Simulation summary

Crystal & Space group & System & Functional & Remark & Result \\
\hline
HfPdAgAl & F-43m & (110) surface, 13.6 Å film & hybrid DFT (HSE06) & - & density of states within about 0.2 eV of the Fermi level 0.422 states/eV per atom \\
monoclinic Ge3 Nb1 Si1 Ti1 & C2, No. 5 & (100)-oriented surface, 4.3 Å thick & DFT (r2SCAN) & - & density of states within about 0.2 eV of the Fermi level 0.338 states/eV per atom \\
trigonal Hf2 N3 V1 & P-3m1, No. 164 & - & DFT (PBEsol) & doubtful & density of states within about 0.2 eV of the Fermi level 0.479 states/eV per atom; shear modulus (Hill average) 169.2 GPa; Young's modulus (Hill average) 424.1 GPa; elastic constant C11 490.7 GPa; elastic constant C12 155.1 GPa; elastic constant C13 206.5 GPa \\
hexagonal Ni1 P2 Zr2 & P6_3/mmc, No. 194 & - & DFT-LDA & - & density of states within about 0.2 eV of the Fermi level 0.189 states/eV per atom \\
BaMnN3 & - & (100) film, about 8 Å thick (on the ordered crystal's own axes), with Tc for the outermost Mn & DFT (r2SCAN) & - & density of states within about 0.2 eV of the Fermi level 0.424 states/eV per atom \\
monoclinic Ga1 La3 O1 & C2/m, No. 12 & - & DFT (PBEsol) & - & density of states within about 0.2 eV of the Fermi level 0.893 states/eV per atom; shear modulus (Hill average) 18.08 GPa; Young's modulus (Hill average) 46.12 GPa; Poisson's ratio (Hill average) 0.276; longitudinal speed of sound in a polycrystal 3.098 km/s; transverse speed of sound in a polycrystal 1.724 km/s \\
monoclinic As1 Au1 Te1 & C2/m, No. 12 & - & DFT (r2SCAN) & - & density of states within about 0.2 eV of the Fermi level 0.242 states/eV per atom \\
In1 N1 Sc2 & - & (10-10)-oriented slab, thickness t ≈ 14 Å (ordered-cell indices), Al substitution at the outermost In sites & DFT (PBEsol) & - & density of states within about 0.2 eV of the Fermi level 0.687 states/eV per atom \\
PtAu2 & P-3m1 & (11-20) surface, 7.1 Å film & GAM & - & density of states within about 0.2 eV of the Fermi level 0.539 states/eV per atom \\
rhombohedral Ir4 Ni1 & R-3m, No. 166 & - & DFT-LDA & - & density of states within about 0.2 eV of the Fermi level 1.246 states/eV per atom \\
ScRhCoIn & F-43m & (110) surface, 8.8 Å film & r2SCAN+rVV10 & - & density of states within about 0.2 eV of the Fermi level 0.672 states/eV per atom \\
Co2PdNi & P-6m2 & (11-20) surface, 6.4 Å film & hybrid DFT (HSE06) & - & density of states within about 0.2 eV of the Fermi level 0.225 states/eV per atom; spin polarisation near the Fermi level 6.84 %; largest spin moment on one atom 2.267 μB \\
triclinic Ag2 Au3 In2 & P-1, No. 2 & (001)-oriented surface, 13.2 Å thick & MS-B86bl & doubtful & density of states within about 0.2 eV of the Fermi level 0.311 states/eV per atom \\
orthorhombic C1 Hf1 Ti2 & Cmmm, No. 65 & (100)-oriented surface, 9.2 Å thick & BLYP & - & density of states within about 0.2 eV of the Fermi level 1.074 states/eV per atom \\
Ga1 La1 Rh1 & - & (10-10)-oriented slab, thickness t ≈ 12 Å (ordered-cell indices), Y substitution at the outermost La sites & hybrid DFT (HSE06) & - & density of states within about 0.2 eV of the Fermi level 0.566 states/eV per atom \\
tetragonal Al1 In4 Ti5 & P4/mmm, No. 123 & (101)-oriented surface, 11.6 Å thick & HSEsol & - & density of states within about 0.2 eV of the Fermi level 0.568 states/eV per atom \\
orthorhombic Au1 Ta5 & Cmmm, No. 65 & (100)-oriented surface, 5.1 Å thick & r2SCAN+SOC & - & density of states within about 0.2 eV of the Fermi level 0.999 states/eV per atom \\
orthorhombic Pt2 Ta1 & Immm, No. 71 & (110)-oriented surface, 11.4 Å thick & vdW-DF-cx & - & density of states within about 0.2 eV of the Fermi level 0.500 states/eV per atom \\
tetragonal Ir1 La2 Pd1 & P4/mmm, No. 123 & (110)-oriented surface, 5.0 Å thick & BLYP & doubtful & density of states within about 0.2 eV of the Fermi level 0.513 states/eV per atom \\
Pt5Sn & Cmmm & (100) surface, 10.0 Å film & hybrid DFT (HSE06) & - & density of states within about 0.2 eV of the Fermi level 0.521 states/eV per atom \\
Ni1 Si2 & - & (311)-oriented slab, approximately 15 Å thick, with Ge on the outermost Si sites & DFT-LDA & - & density of states within about 0.2 eV of the Fermi level 0.201 states/eV per atom \\
orthorhombic Ni5 Ru1 & Pmmn, No. 59 & (010)-oriented surface, 11.2 Å thick & HISS & - & density of states within about 0.2 eV of the Fermi level 0.243 states/eV per atom; spin polarisation near the Fermi level -24.79 %; largest spin moment on one atom 1.989 μB \\
tetragonal Fe1 Ti4 & I4/m, No. 87 & (101)-oriented surface, 11.0 Å thick & hybrid DFT (HSE06) & - & density of states within about 0.2 eV of the Fermi level 0.607 states/eV per atom \\
SrCa3Zn2 & P4mm & (110) surface, 7.9 Å film & BLYP & doubtful & density of states within about 0.2 eV of the Fermi level 0.878 states/eV per atom \\
rhombohedral Fe3 Ir1 & R-3m, No. 166 & (0001)-oriented surface, 5.1 Å thick & DFT (PBEsol) & - & density of states within about 0.2 eV of the Fermi level 1.132 states/eV per atom; spin polarisation near the Fermi level 1.75 %; largest spin moment on one atom 2.760 μB \\
Ca2Pd2Ga & C2/c & (100) surface, 19.1 Å film & DFT (r2SCAN) & - & density of states within about 0.2 eV of the Fermi level 0.409 states/eV per atom \\
orthorhombic Fe2 Pd7 & Fmmm, No. 69 & (001)-oriented surface, 11.6 Å thick & DFT (r2SCAN) & - & density of states within about 0.2 eV of the Fermi level 0.540 states/eV per atom; spin polarisation near the Fermi level -41.86 %; largest spin moment on one atom 3.651 μB \\
hexagonal Co1 Cu1 Ru2 & P-6m2, No. 187 & (11-20)-oriented surface, 6.5 Å thick & hybrid DFT (HSE06) & - & density of states within about 0.2 eV of the Fermi level 0.440 states/eV per atom; spin polarisation near the Fermi level -20.40 %; largest spin moment on one atom 2.276 μB \\
orthorhombic Ga1 Ni1 Y1 & Pnma, No. 62 & (010)-oriented surface, 4.2 Å thick & DFT (r2SCAN) & - & density of states within about 0.2 eV of the Fermi level 0.822 states/eV per atom \\
Ba3Zn4Ge2 & C2/m & (110) surface, 4.1 Å film & DFT (PBEsol) & doubtful & density of states within about 0.2 eV of the Fermi level 0.401 states/eV per atom \\
tetragonal Co1 Ni2 Zn1 & I4/mmm, No. 139 & (100)-oriented surface, 7.1 Å thick & r2SCAN+rVV10 & - & density of states within about 0.2 eV of the Fermi level 0.691 states/eV per atom; largest spin moment on one atom 2.049 μB \\
rhombohedral Te8 Ti3 Zr1 & R-3m, No. 166 & nanosheet, number of layers: 3 & r2SCAN+D3(BJ) & doubtful & density of states within about 0.2 eV of the Fermi level 0.300 states/eV per atom \\